Relaxed structures from a DFT study of interstitial Li at the P core of the perfect 60° dislocation in InP (F-43m)

They can include metastable forms and reference structures, such as a clean host or a free molecule. Learned potentials proposed many of the starting structures, and made any amorphous part.

The defect in the dipole's cell (In288LiP288, charge +1), relaxed in r2SCAN:
577
Lattice="19.6787 -20.5315 -0.9592 23.5939 20.5315 0.4259 0 0 16.707" pbc="T T T"
P 23.937 -3.852 -0.059
In 19.049 -2.977 -0.071
In 26.348 -2.993 -0.052
P 16.7 -3.882 0.024
P 21.716 -7.26 0.121
P 29.095 -7.191 0.141
In 24.122 -6.412 0.092
P 31.579 -3.571 0.095
P 21.521 -17.536 0.207
In 23.975 -16.658 0.202
P 24.142 -14.093 0.222
In 26.586 -13.258 0.232
P 26.648 -10.673 0.193
In 21.784 -9.821 0.198
In 29.081 -9.803 0.222
In 16.908 -6.425 0.197
In 31.521 -6.226 0.195
In 16.814 -16.688 0.266
P 16.957 -14.134 0.331
In 19.35 -13.245 0.258
P 19.385 -10.688 0.255
P 11.477 -0.645 0.293
In 14.624 -9.85 0.38
P 14.546 -7.313 0.376
In 34.207 -2.895 0.409
P 12.248 -10.717 0.528
In 12.062 -3.146 0.504
In 9.821 -6.638 0.64
P 42.145 -0.471 0.58
In 37.476 0.432 0.614
P 35.004 -0.419 0.694
P 7.407 -7.34 0.762
P 9.791 -4.145 0.807
P 38.008 2.952 0.767
In 5.368 -2.94 0.919
In 33.454 4.061 0.94
In 35.863 7.296 0.885
P 33.447 6.567 0.999
P 6.045 -0.448 1.133
In 1.321 0.464 1.101
P 31.096 3.178 1.067
In 31.018 10.673 1.102
In 8.553 0.399 1.177
P 9.218 2.902 1.199
In 28.664 7.345 1.173
P 28.621 9.87 1.204
In 11.794 3.639 1.322
P 11.776 6.272 1.272
P 26.315 6.418 1.303
In 14.195 7.219 1.333
P 14.212 9.831 1.263
P 21.492 9.812 1.342
In 16.65 10.674 1.329
In 23.889 10.69 1.306
P 23.955 13.247 1.343
P 16.729 13.256 1.329
In 26.348 14.148 1.293
In 26.452 3.873 1.358
P 19.124 6.394 1.388
In 21.529 7.252 1.372
In 19.176 14.091 1.367
P 19.405 16.653 1.433
P 26.555 16.698 1.385
In 21.862 17.542 1.435
P 16.872 2.966 1.46
P 24.111 2.955 1.472
In 19.282 3.833 1.482
P 14.961 -0.536 1.568
P 22.162 -0.466 1.727
P 29.324 -0.424 1.717
In 17.311 0.425 1.661
In 24.529 0.423 1.714
P 20.281 -3.853 2.036
In 22.666 -2.993 2.001
In 31.428 0.853 2.019
P 27.683 -3.807 2.072
In 15.53 -3.021 2.113
In 30.124 -2.898 2.121
P 25.379 -7.248 2.192
In 20.492 -6.405 2.201
In 27.801 -6.384 2.212
P 17.944 -17.579 2.343
In 20.36 -16.663 2.301
P 20.529 -14.105 2.34
In 22.945 -13.236 2.311
P 22.997 -10.67 2.287
P 30.28 -10.719 2.326
In 18.194 -9.828 2.346
In 25.418 -9.822 2.275
P 18.111 -7.279 2.285
P 32.733 -7.162 2.308
In 15.811 -13.241 2.426
P 15.812 -10.7 2.455
In 13.372 -6.518 2.498
In 35.206 -6.39 2.454
P 13.26 -3.991 2.525
P 35.394 -3.812 2.505
In 11.053 -9.922 2.635
In 37.911 -2.996 2.566
P 11.019 -7.412 2.707
P 38.569 -0.491 2.695
In 41.021 0.425 2.674
In 34.053 0.677 2.824
In 6.283 -6.45 2.87
In 8.764 -3.177 2.927
In 36.956 3.915 2.868
P 6.369 -3.913 2.995
P 34.563 3.159 3.006
P 37.019 6.442 2.958
In 32.263 7.367 3.103
P 2.452 -0.431 3.185
In 4.917 0.463 3.221
P 5.481 2.991 3.248
In 29.921 4.042 3.168
P 29.872 6.551 3.248
P 32.222 9.88 3.174
P 9.53 -0.738 3.276
In 7.988 3.799 3.285
P 8.107 6.382 3.286
In 10.568 7.196 3.347
In 13.008 10.748 3.337
In 27.448 10.72 3.306
P 13.146 2.851 3.418
P 15.458 6.374 3.434
In 25.12 7.277 3.396
P 17.866 9.811 3.422
P 25.071 9.826 3.387
In 20.287 10.665 3.432
P 27.481 13.258 3.369
In 22.783 14.11 3.439
In 13.569 0.279 3.516
P 27.65 3.006 3.452
In 15.566 3.792 3.517
In 22.905 3.84 3.549
P 22.741 6.394 3.463
In 17.882 7.237 3.467
P 20.367 13.23 3.451
P 23.015 16.666 3.514
In 25.435 17.586 3.486
P 20.525 2.966 3.588
P 18.56 -0.458 3.785
P 25.763 -0.475 3.837
In 20.933 0.426 3.788
In 28.081 0.495 3.767
P 23.937 -3.851 4.114
In 19.071 -2.978 4.112
In 26.349 -2.992 4.123
P 16.73 -3.885 4.219
P 21.717 -7.26 4.295
P 29.093 -7.19 4.319
In 24.123 -6.412 4.268
P 31.578 -3.57 4.272
P 21.519 -17.537 4.384
In 16.815 -16.692 4.439
In 23.975 -16.66 4.379
P 24.141 -14.094 4.4
In 26.585 -13.26 4.411
In 19.351 -13.247 4.434
P 19.386 -10.69 4.429
P 26.646 -10.674 4.372
In 21.784 -9.821 4.373
In 29.08 -9.802 4.401
In 16.919 -6.428 4.378
In 31.521 -6.226 4.373
P 11.418 -0.651 4.423
P 16.959 -14.139 4.499
In 14.633 -9.87 4.562
P 14.567 -7.34 4.569
In 12.063 -3.1 4.61
In 34.206 -2.895 4.586
P 12.25 -10.721 4.706
In 9.825 -6.629 4.812
P 42.144 -0.471 4.757
In 37.477 0.43 4.79
P 7.411 -7.34 4.937
P 35.004 -0.419 4.87
P 38.008 2.95 4.942
P 9.806 -4.14 4.972
In 5.349 -2.937 5.102
In 33.454 4.059 5.116
In 35.863 7.293 5.062
P 31.096 3.177 5.244
P 33.446 6.565 5.176
P 6.038 -0.452 5.313
In 8.563 0.385 5.33
In 1.321 0.463 5.277
In 31.019 10.675 5.279
P 9.215 2.895 5.374
P 11.776 6.258 5.444
In 28.664 7.346 5.35
P 14.211 9.826 5.439
P 28.622 9.87 5.381
In 11.794 3.616 5.478
In 26.453 3.874 5.535
P 26.316 6.418 5.48
In 14.192 7.213 5.506
In 21.525 7.249 5.548
P 21.489 9.81 5.519
In 16.649 10.672 5.504
In 23.887 10.688 5.482
P 23.951 13.244 5.52
P 16.728 13.255 5.505
In 19.175 14.09 5.542
In 26.344 14.146 5.47
P 16.864 2.957 5.633
P 24.113 2.956 5.65
P 19.12 6.389 5.564
P 19.404 16.652 5.609
P 26.541 16.696 5.566
In 21.862 17.542 5.609
P 14.936 -0.552 5.687
In 19.273 3.826 5.657
In 17.279 0.41 5.827
P 22.172 -0.466 5.91
P 29.321 -0.424 5.895
In 24.536 0.425 5.894
P 20.298 -3.855 6.217
P 27.681 -3.806 6.25
In 22.678 -2.992 6.181
In 31.426 0.851 6.197
In 15.513 -3.011 6.284
In 30.122 -2.898 6.298
P 25.376 -7.247 6.37
In 20.5 -6.407 6.379
In 27.799 -6.384 6.39
P 17.941 -17.576 6.522
In 20.358 -16.663 6.479
P 20.527 -14.105 6.519
In 22.943 -13.235 6.489
P 22.994 -10.669 6.466
P 30.28 -10.726 6.501
In 18.2 -9.833 6.523
In 25.416 -9.822 6.452
P 18.122 -7.284 6.464
P 32.733 -7.164 6.484
In 15.817 -13.263 6.601
P 15.826 -10.728 6.627
In 35.205 -6.392 6.631
In 13.366 -6.51 6.663
P 13.238 -3.988 6.653
P 35.395 -3.813 6.682
In 37.913 -2.997 6.743
In 11.053 -9.923 6.811
P 11.017 -7.413 6.881
P 38.57 -0.491 6.872
In 41.022 0.426 6.852
In 6.283 -6.451 7.043
In 34.052 0.675 7
In 36.955 3.91 7.044
In 8.768 -3.182 7.086
P 37.019 6.436 7.134
P 6.371 -3.915 7.168
P 34.562 3.156 7.182
In 29.921 4.041 7.345
In 32.262 7.365 7.28
P 9.525 -0.741 7.441
P 2.446 -0.433 7.363
In 4.911 0.461 7.395
P 5.479 2.989 7.426
P 29.872 6.549 7.425
P 32.222 9.878 7.35
In 7.988 3.791 7.458
P 8.107 6.376 7.463
In 10.569 7.188 7.518
In 13.007 10.744 7.512
In 27.446 10.719 7.482
P 27.48 13.257 7.545
In 13.559 0.262 7.641
P 13.142 2.84 7.585
P 27.65 3.005 7.629
P 15.455 6.369 7.609
P 22.739 6.392 7.639
In 17.879 7.233 7.642
In 25.117 7.275 7.572
P 17.864 9.808 7.598
P 25.069 9.825 7.564
In 20.285 10.663 7.608
P 20.363 13.228 7.628
In 22.779 14.108 7.615
In 15.559 3.785 7.688
In 22.901 3.838 7.725
P 23.005 16.664 7.691
In 25.422 17.586 7.663
P 20.521 2.964 7.763
P 18.555 -0.462 7.949
In 28.08 0.495 7.946
P 25.762 -0.475 8.019
In 20.927 0.424 7.962
P 23.937 -3.85 8.299
In 19.072 -2.979 8.282
In 26.349 -2.993 8.304
In 24.122 -6.412 8.448
P 16.733 -3.89 8.38
P 31.578 -3.571 8.448
P 26.646 -10.675 8.548
P 21.715 -7.259 8.479
P 29.093 -7.193 8.495
In 31.52 -6.227 8.548
P 21.52 -17.537 8.562
In 16.813 -16.689 8.621
In 23.975 -16.66 8.555
P 24.141 -14.094 8.577
In 26.586 -13.262 8.586
In 19.349 -13.245 8.614
P 19.383 -10.687 8.613
In 21.782 -9.82 8.553
In 29.081 -9.806 8.575
In 16.922 -6.431 8.551
P 11.414 -0.653 8.587
P 16.956 -14.135 8.688
In 14.641 -9.901 8.724
P 14.582 -7.378 8.708
In 12.06 -3.106 8.735
In 34.206 -2.896 8.762
P 12.25 -10.728 8.879
P 42.144 -0.471 8.935
In 9.824 -6.628 8.984
P 35.004 -0.419 9.047
In 37.476 0.431 8.968
P 7.41 -7.342 9.112
P 9.804 -4.137 9.146
P 38.007 2.951 9.121
In 35.862 7.287 9.237
In 5.34 -2.939 9.268
In 33.453 4.055 9.292
P 31.095 3.174 9.42
P 33.444 6.561 9.351
P 6.034 -0.456 9.488
In 8.56 0.369 9.495
In 1.321 0.462 9.457
In 28.663 7.344 9.526
In 31.017 10.673 9.453
P 9.212 2.881 9.551
In 11.787 3.608 9.639
P 11.776 6.251 9.619
P 14.211 9.823 9.615
P 28.62 9.868 9.557
In 26.34 14.144 9.644
In 26.451 3.872 9.711
P 19.118 6.387 9.74
P 26.314 6.416 9.657
In 14.191 7.209 9.679
In 21.523 7.247 9.725
P 21.487 9.807 9.695
In 16.648 10.67 9.681
In 23.884 10.686 9.658
P 23.948 13.243 9.695
P 16.728 13.253 9.682
In 19.175 14.089 9.72
P 26.534 16.694 9.739
P 14.937 -0.557 9.849
P 16.86 2.953 9.807
P 24.109 2.954 9.826
In 19.269 3.824 9.832
P 19.404 16.651 9.788
In 21.861 17.541 9.79
In 17.279 0.405 9.99
P 22.16 -0.467 10.089
P 29.323 -0.426 10.072
In 24.526 0.422 10.072
P 20.282 -3.852 10.401
P 27.683 -3.808 10.427
In 22.667 -2.993 10.362
In 31.427 0.849 10.374
P 25.378 -7.248 10.547
In 15.546 -3.003 10.45
In 30.124 -2.9 10.475
P 22.995 -10.67 10.642
In 25.417 -9.822 10.628
P 18.111 -7.275 10.649
In 20.492 -6.403 10.561
In 27.8 -6.385 10.566
P 17.942 -17.577 10.701
In 20.359 -16.663 10.655
P 20.527 -14.105 10.696
In 22.943 -13.235 10.665
P 30.281 -10.728 10.677
In 18.192 -9.826 10.705
P 32.733 -7.164 10.66
P 13.304 -4.091 10.7
In 15.812 -13.245 10.788
P 15.813 -10.706 10.824
In 13.388 -6.603 10.807
In 35.205 -6.392 10.807
P 35.394 -3.813 10.858
In 37.912 -2.997 10.92
In 11.047 -9.936 10.983
P 38.569 -0.491 11.049
In 41.02 0.426 11.029
P 11.013 -7.427 11.05
In 6.272 -6.463 11.214
In 8.727 -3.203 11.245
In 34.053 0.676 11.178
In 36.955 3.913 11.222
P 6.338 -3.926 11.341
P 37.018 6.44 11.313
P 34.562 3.158 11.359
P 2.452 -0.432 11.543
In 29.92 4.038 11.521
In 32.26 7.359 11.456
P 32.216 9.871 11.525
P 9.478 -0.761 11.635
In 4.918 0.463 11.573
P 5.481 2.99 11.603
In 7.99 3.79 11.631
P 8.108 6.374 11.639
P 29.869 6.545 11.601
In 10.57 7.184 11.693
In 25.115 7.272 11.749
P 25.066 9.821 11.74
In 13.007 10.744 11.687
In 27.442 10.713 11.657
P 27.471 13.251 11.72
In 13.61 0.312 11.811
P 13.137 2.857 11.764
P 27.648 3.003 11.805
P 15.455 6.371 11.785
P 22.736 6.388 11.815
In 17.881 7.234 11.819
P 17.865 9.808 11.775
In 20.286 10.663 11.785
P 20.365 13.228 11.805
In 22.781 14.108 11.793
In 25.431 17.585 11.844
P 20.517 2.962 11.939
In 15.566 3.79 11.865
In 22.899 3.835 11.902
P 23.011 16.665 11.87
P 18.531 -0.459 12.133
In 20.912 0.421 12.143
In 28.079 0.493 12.122
P 25.761 -0.477 12.193
P 23.936 -3.852 12.473
In 19.055 -2.976 12.47
In 26.348 -2.994 12.479
P 11.477 -0.816 12.516
In 24.122 -6.413 12.624
P 16.703 -3.871 12.58
P 31.579 -3.572 12.625
P 21.52 -17.537 12.738
In 23.975 -16.658 12.731
P 26.647 -10.674 12.724
In 21.783 -9.821 12.729
P 21.716 -7.26 12.654
P 29.094 -7.193 12.671
In 16.906 -6.416 12.734
In 31.521 -6.227 12.725
In 12.067 -3.319 12.711
In 16.813 -16.689 12.797
P 24.141 -14.093 12.753
In 26.586 -13.26 12.761
In 19.349 -13.245 12.79
P 19.384 -10.688 12.787
In 29.081 -9.805 12.751
P 16.957 -14.135 12.864
In 14.628 -9.86 12.926
P 14.552 -7.324 12.934
In 34.206 -2.896 12.939
P 12.248 -10.719 13.058
P 42.144 -0.471 13.112
In 37.476 0.431 13.145
In 9.808 -6.659 13.156
P 35.004 -0.419 13.225
P 7.395 -7.354 13.285
P 9.783 -4.164 13.295
P 38.007 2.951 13.298
In 35.863 7.294 13.416
In 5.354 -2.936 13.456
In 33.454 4.059 13.47
P 33.446 6.565 13.529
In 1.32 0.463 13.632
P 31.096 3.177 13.598
In 31.012 10.661 13.63
P 6.05 -0.449 13.669
In 8.573 0.387 13.7
P 9.22 2.894 13.732
In 28.661 7.34 13.703
P 28.615 9.863 13.733
In 11.796 3.62 13.83
P 11.779 6.257 13.799
P 26.312 6.414 13.833
P 14.212 9.827 13.791
In 23.886 10.687 13.836
In 26.345 14.146 13.823
In 26.45 3.87 13.888
P 19.118 6.385 13.917
In 14.195 7.215 13.857
In 21.524 7.246 13.901
P 21.489 9.808 13.872
In 16.65 10.673 13.857
P 23.953 13.244 13.874
P 16.729 13.255 13.858
In 19.176 14.09 13.897
P 26.546 16.697 13.922
P 16.857 2.954 13.987
P 24.109 2.953 14.002
In 19.27 3.821 14.009
P 19.404 16.652 13.964
In 21.862 17.542 13.966
P 14.858 -0.525 14.079
P 29.323 -0.425 14.248
In 17.247 0.402 14.175
In 24.528 0.422 14.246
P 22.162 -0.468 14.26
In 22.667 -2.994 14.536
P 20.283 -3.853 14.574
P 27.683 -3.807 14.603
In 15.476 -2.998 14.64
In 31.427 0.852 14.551
P 25.378 -7.248 14.723
In 20.492 -6.406 14.735
In 27.801 -6.385 14.742
In 30.124 -2.898 14.651
In 20.359 -16.663 14.831
In 22.944 -13.235 14.842
P 22.996 -10.67 14.818
In 25.417 -9.822 14.804
P 18.111 -7.277 14.818
P 32.734 -7.163 14.837
Li 11.977 -1.425 14.758
P 17.942 -17.576 14.876
P 20.529 -14.105 14.872
P 30.282 -10.723 14.853
In 18.195 -9.826 14.878
In 15.812 -13.246 14.962
P 15.816 -10.706 14.997
In 13.337 -6.469 15.019
In 35.206 -6.391 14.984
P 13.158 -3.92 14.973
P 35.395 -3.813 15.035
In 37.912 -2.996 15.097
In 11.053 -9.922 15.163
P 11.005 -7.41 15.233
P 38.569 -0.49 15.226
In 41.021 0.426 15.206
In 6.288 -6.45 15.395
In 8.799 -3.189 15.44
In 34.052 0.677 15.355
In 36.955 3.914 15.399
P 6.395 -3.91 15.516
P 34.562 3.159 15.536
P 37.018 6.441 15.489
In 32.263 7.366 15.634
P 2.452 -0.431 15.717
In 4.916 0.467 15.748
In 29.921 4.042 15.698
P 32.221 9.88 15.704
P 9.557 -0.732 15.832
P 5.482 2.994 15.778
In 7.989 3.8 15.812
P 8.108 6.381 15.815
P 29.872 6.55 15.778
In 27.448 10.72 15.835
In 10.569 7.191 15.872
In 25.118 7.276 15.926
P 25.071 9.826 15.917
In 13.008 10.746 15.865
P 27.485 13.26 15.898
P 13.155 2.904 15.966
P 27.65 3.006 15.982
In 15.589 3.819 16.049
P 15.463 6.392 15.965
P 22.739 6.391 15.993
In 17.89 7.245 15.997
P 17.869 9.816 15.952
In 20.29 10.667 15.962
P 20.368 13.231 15.982
In 22.784 14.11 15.97
P 23.012 16.666 16.046
In 25.43 17.587 16.021
P 20.52 2.964 16.117
In 22.902 3.837 16.078
In 13.693 0.394 16.166
P 18.536 -0.458 16.301
In 20.917 0.422 16.311
In 28.08 0.495 16.298
P 25.762 -0.476 16.368
